With r2SCAN with HSE06 band edges, we obtain for a Be-on-Ta substitution in orthorhombic tantalum(V) nitride (occupying 8f with 6 N neighbours averaging 2.09 Å, Be at -1.34 eV and Ta at -1.68 eV relative to the elemental phases) (remark: not checked against measurements) a charge-state +1 formation energy (E_F at the VB maximum) of 3.39 eV, a charge-state 0 formation energy (E_F at the VB maximum) of 4.86 eV, a charge-state -1 formation energy (E_F at the VB maximum) of 6.21 eV, a charge-state -3 formation energy (E_F at the VB maximum) of 8.18 eV and a defect formation energy with E_F halfway between the VBM and CBM of 4.53 eV.
Calculations on a Zn atom (bonded to 4 O; 3.91 Å from the defect) at an O vacancy (charge +2; the missing O was bonded to 1 In and 2 Zn; nearest metals Zn at 1.9 Å, Zn at 2.2 Å, Zn at 2.6 Å, In at 3.0 Å and In at 3.4 Å) in amorphous phase of In-Ga-Zn-O with 1:1:4 cation stoichiometry with HSE06 on r2SCAN geometries (remark: such values missed their lab check; a learned potential made the glass; the sign means little, as η is near 1) yield an electric quadrupole interaction constant C_Q(⁶⁷Zn) of -20.3 MHz.
With transition-state theory on RPBE with r2SCAN+rVV10's prefactor, we obtain for a single Co adatom on the Cu(100) surface whose outermost layer is one-quarter Zn (remark: not checked against measurements; the added element's arrangement is assumed; the prefactor is assumed, and may be tenfold off) an exchange rate per path with a surface atom at 25 °C of 220 s⁻¹, an exchange rate per path with a surface atom at 100 °C of 25000 s⁻¹, an exchange rate per path with a surface atom at 250 °C of 5.5e+06 s⁻¹ and an exchange rate per path with a surface atom at 400 °C of 1.1e+08 s⁻¹.
Calculations on polar orthorhombic (Pca21) Hf0.5Zr0.5O2 with Ge on 6.25% of the cation sites and Ti on 6.25% of the cation sites (zero stress, single Hf14Zr14Ge2Ti2O64 SQS, homogeneous polarization switching via the tetragonal phase) with HSE06 on r2SCAN+rVV10 geometries (remark: not checked against measurements) yield an activation barrier for ferroelectric switching of 19.2 meV per formula unit.
Calculations on He in an interstitial position in hexagonal titanium in P6_3/mmc, #194 (energetically preferred site, He with 3 neighboring Ti) with r2SCAN meta-GGA yield a He vibrational energy ħω (lowest of three modes, frozen host lattice) of 46 meV, an energy quantum of the second-highest of the three localised helium vibrations with the host held fixed of 86 meV and a highest of the three localised-mode energies of helium (frozen host) of 86 meV.
Calculations on a shorted metal-ferroelectric-metal structure of Pca2_1 Hf0.5Zr0.5O2(001) with W(110) as top and bottom electrodes (8 cation planes thick, ordered alloy, bcc W strained to fit the film, abrupt single-domain model, polarization counted from cubic fluorite, with 1/2 O added and 1/2 H added for each outermost cation at its top interface, polarized toward the top interface) with TASK on r2SCAN+rVV10 geometries (remark: not checked against measurements) yield a top-interface n-type SBH change from its stoichiometric value of -0.39 eV.
Calculations on the elementary step cyclo[C(CH2O)CHCHCHCH]* + O* -> cyclo[C(CHO)CHCHCHCH]* + OH* on the Rh(100) surface with optB88-vdW//rev-vdW-DF2 (remark: the same calculation in rev-vdW-DF2 missed its lab check) yield an energy barrier measured from the isolated adsorbed reactants of 1.25 eV.
Calculations on C on Si's site near the interface of nitrided SiO2 on the polar faces of 4H-SiC (nitrided SiO2/4H-SiC(000-1) interface 2 (C face), 1.9 Å into the a-SiO2, site coordinated by 4 O) with HSE06 hybrid DFT (remark: one site in one model; includes a wider rearrangement of the stack; its rebonding leaves an atom further out short of a bond; involves a charge that breaks a bond of the interface's own; not converged with the cell's size; this method missed its lab check) yield a position of the 0/-1 charge transition level relative to the valence-band maximum of 4H-SiC of 1.95 eV, an E_C − ε(0/-1) of 4H-SiC of 1.19 eV, a 0/-1 trap level above the valence band edge of amorphous SiO2 of 4.23 eV, a conduction band minimum of amorphous SiO2 minus the (0/-1) charge transition level of 3.24 eV, a position of the -1/-2 charge transition level relative to the valence-band maximum of 4H-SiC of 2.22 eV and an E_C − ε(-1/-2) of 4H-SiC of 0.92 eV.
With r2SCAN on HSE06 geometries, we obtain for a Lu-on-Hf substitution paired with a Ti-on-Hf substitution in monoclinic hafnia in P2_1/c, #14 (charge +2, spin 3/2, about C1 symmetry, nucleus: O with 3 Hf at 2.03 to 2.19 Å, 4.03 Å from the atom with the most spin) (remark: in a test radical the isotropic part was over 25% off the all-electron value) an isotropic ¹⁷O hyperfine constant A_iso of -6.88 MHz and a uniaxial hyperfine constant b of the oxygen-17 nucleus (A∥ = a + 2b) of -5.27 MHz.
Calculations on a Sr-on-Zr substitution in monoclinic zirconium dioxide in P2_1/c, #14 (charge -1, spin 1/2, about C1 symmetry, nucleus: Zr with 7 O at 2.03 to 2.44 Å, 2.04 Å from the atom with the most spin) with PBEsol on HSE06 geometries (remark: this charge is never the stable one; the isotropic part lacks core polarization) yield a Zr-91 spin-dipolar hyperfine constant A_dip (A∥ = A_iso + 2A_dip) of 0.61 MHz.
With HSE06 hybrid DFT, we obtain for an O vacancy with added 2 H near the interface of SiO2 on relaxed Si0.5Ge0.5(001) (0.0 Å from interface 1 on the amorphous SiO2 side) (remark: one site in one model; one charge is only metastable; the passivant doesn't stay bonded at the defect; this method missed its lab check) a defect transition level (+2/0) above E_V of Si0.5Ge0.5 of -1.46 eV and a defect transition level (+1/0) above E_V of Si0.5Ge0.5 of -2.97 eV.
Calculations on AP-AlS/PtS2 with GaSe-type AlS above PtS2, AbC AccA stacking (stacking notation starts at the bottom, capitals mark anions, common in-plane lattice imposed on the layers) with HSE06-D3(BJ) on r2SCAN+rVV10 geometries (remark: not checked against measurements) yield an electrostatic potential of the top vacuum region relative to the bottom one of 149.4 mV.
Calculations on the gas-phase protolysis NbH3Cp2 + HCOOH → NbH3(HCOO)Cp + CpH with PW6B95-D3(BJ)//ωB97X-D3(BJ) (remark: the same calculation in ωB97M-V missed its lab check on transition metals' reaction enthalpies) yield a ΔH_rxn at 298 K of 103.2 kJ/mol.
With transition-state theory on r2SCAN+rVV10, we obtain for the etch step *PH + HCl(g) → Cl (on 1 Ga) + *PH-H (HCl splitting its H-Cl bond; once the site has reacted with 1 HCl) on pristine GaP(110) surface (1.25 nm² supercell) (remark: not checked against measurements) a log10 of the rate per empty site in s⁻¹ for gas-phase reactant at 1 Torr crossing the barrier at 250 °C of 2.3, a log10 of the rate per empty site in s⁻¹ for gas-phase reactant at 1 Torr crossing the barrier at 600 °C of 2.7, a base-10 logarithm of the forward rate constant in s⁻¹ at 25 °C, with the adsorbed state as the initial state of -2.2, a base-10 logarithm of the forward rate constant in s⁻¹ at 250 °C, with the adsorbed state as the initial state of 4.5 and a base-10 logarithm of the forward rate constant in s⁻¹ at 600 °C, with the adsorbed state as the initial state of 8.0.
With r2SCAN meta-GGA, we obtain for a substitutional C atom paired with F in an interstitial position in c-silicon (spin magnetic moments of 0 and 1 μB in charge states +1 and 0, respectively) (remark: one charge is never the lowest (negative U); such energies were too low in their lab check) a vertical electron photoionization energy of the defect in charge state 0 of 0.26 eV and a vertical luminescence energy for valence-band hole capture, initial defect charge 0 of 0.51 eV.
Calculations on an O atom (bonded to 1 Ga and 2 Zn; 3.89 Å from the defect) at interstitial H (charge +1; as a hydroxyl; nearest metals Zn at 2.3 Å, Zn at 2.3 Å, Ga at 2.4 Å, Zn at 2.5 Å and Ga at 3.0 Å) in amorphous Ga-Zn mixed oxide with a molar Ga-to-Zn ratio of 1:1 with r2SCAN meta-GGA (remark: not checked against measurements; a learned potential made the glass; without the cell's charged background, about 0.2 eV higher per unit of positive charge; with the core hole its sign may differ) yield an initial-state O 1s core-level shift (CLS) from the mean O binding energy in the defect-free film of -0.28 eV and an initial-state chemical shift of the O 1s XPS binding energy from the same atom's defect-free value of 0.11 eV.
With r2SCAN meta-GGA, we obtain for an In atom (bonded to 5 O; to 4 O without the defect; 3.83 Å from the defect) at interstitial H (charge -1; as H on metal; nearest metals Ga at 1.5 Å, In at 2.5 Å, Ga at 2.8 Å, Ga at 2.9 Å and Ga at 3.2 Å) in amorphous In-Ga mixed oxide with a molar In-to-Ga ratio of 1:5 (remark: such values missed their lab check, which had only other elements; a learned potential made the glass; usually not the lowest form at this charge) a ¹¹⁵In quadrupolar coupling constant C_Q of -188 MHz and an EFG asymmetry parameter η of 0.34.
With binary-encounter-Bethe (BEB) theory on G0W0 levels//ωB97X-D3(BJ), we obtain for gaseous GaClI2 (name: chlorodiiodogallium) (remark: not checked against measurements) a total electron impact ionisation cross-section at 12 eV of 1.20 Å², a total electron impact ionisation cross-section at 15 eV of 4.21 Å², a total electron impact ionisation cross-section at 20 eV of 8.47 Å², a total electron impact ionisation cross-section at 30 eV of 13.4 Å², a total electron impact ionisation cross-section at 50 eV of 16.4 Å² and a total electron impact ionisation cross-section at 70 eV of 16.5 Å².
Calculations on a F-on-O substitution paired with a Mg-on-Ga substitution in monoclinic gallium(III) oxide (charge 0, on the O site with 3 Ga at 1.84 to 1.94 Å and the Ga site with 6 O at 1.94 to 2.07 Å, atom: Mg with 5 O at 1.97 to 2.11 Å and 1 F at 2.11 Å, part of the defect) with r2SCAN ΔSCF (remark: such values missed their lab check, which had only other elements; the frozen core may make Mg's shifts 10 to 20% too large) yield a ΔE_B(Mg 2p) relative to Mg_Ga (q = -1) of 0.78 eV, a Mg 2p initial-state CLS vs. Mg_Ga (q = -1) of 0.73 eV and a final-state component of the Mg 2p CLS (vs. Mg_Ga with q = -1) of 0.05 eV.
Calculations on the H3PO4-assisted hydrolysis of the Si-H bond of Si(OSiH3)(SiH3)2-H in aqueous solution (cluster model of silicon's native oxide) (explicit solvation by 3 further H2O, 1 mol dm⁻³ etchant, by an associative mechanism) with PBE0-D3(BJ)/SMD//B3LYP-D4 (remark: this method missed its lab check; the change with temperature is unreliable) yield a common logarithm of the transition-state theory (TST) rate per bond per second in 1 molar etchant at 80 °C of -2.5 and a common logarithm of the transition-state theory (TST) rate per bond per second in 1 molar etchant at 160 °C of -1.6.
Calculations on a single Sb adatom on bare β-Si3N4(0001) with transition-state theory on PBEsol with r2SCAN+rVV10's prefactor (remark: the same calculation in r2SCAN+rVV10 missed its lab check on barriers; the surface is metastable, as it has a lower form) yield a hop frequency per pathway in the easiest direction at 25 °C of 1.2e-14 s⁻¹, a hop frequency per pathway in the easiest direction at 100 °C of 2.9e-09 s⁻¹, a hop frequency per pathway in the easiest direction at 250 °C of 0.0039 s⁻¹ and a hop frequency per pathway in the easiest direction at 400 °C of 9.5 s⁻¹.
Calculations on Te on O's site in wurtzite ZnO in P63mc (net spin 0 μB at charge +2 and 1 μB at charge +1) with HSE06 hybrid DFT (remark: a lower electronic state was found; one vibration describes it poorly; from an extrapolated curve; such values missed their lab check) yield a S_HR in charge state +1, from the geometry of charge state +2 of 62.
With r2SCAN+rVV10, we obtain for the reaction SiH4(g) + H* → SiH3* + H2(g) (exchange with a surface group; the molecule's Si atom gives one of its own H atoms to the leaving group, and takes the surface's) at a surface Si atom on H-covered 3C-SiC(001)-2×1 (1.52 nm² cell) a R(Si-Si) in the transition-state geometry, new bond of 3.76 Å, a R(Si-H) in the transition-state geometry, new bond of 2.91 Å, a R(H-H) in the transition-state geometry, new bond of 1.14 Å, a length of the shortest of 3 scissile Si–H bonds in the TS geometry of 1.49 Å, a TS bond length r(Si–H), longest of 3 bonds broken in the reaction of 1.65 Å and a lower bound on ν_imag at the transition state of 1039 1/cm.
Calculations on a substitutional In atom in cubic diamond (carbon) (charge +1, spin 1, about C3v symmetry, nucleus: C with 3 C at 1.48 to 1.50 Å and 1 In at 1.93 Å, with the most spin, mean of 3 alike) with DD-PBE0 on HSE06 geometries yield a ¹³C Fermi contact term a of 18.6 MHz, a b(¹³C) (where A∥ = a + 2b) of 20.1 MHz and a net unpaired spin inside the atomic Voronoi polyhedron of 0.330 electrons.